monoclinic Cs₂Rb₃OsO₆ (space group C2/m, monoclinic)
functional: r2SCAN
enthalpy of formation: -1.5 eV per atom

monoclinic Li₂Fe₃(P₂O₇)₂ (space group P2₁/c, monoclinic)
functional: HSE06
magnitude of the largest Fe magnetic moment within atomic spheres: 3.48 Bohr magnetons

orthorhombic La₂CuSe (space group Cmcm, orthorhombic)
functional: r2SCAN+rVV10
occupation n_4p per Se atom: 4.4
barycentre of the filled part of the Se 4p band referenced to the Fermi energy: -4.34 eV

tetragonal NaLi₂Cl₃ (space group I4/mmm, tetragonal)
functional: r2SCAN
average QTAIM atomic volume of Na: 8.2 Å3
average QTAIM atomic volume of Li: 3.9 Å3
average QTAIM atomic volume of Cl: 32.1 Å3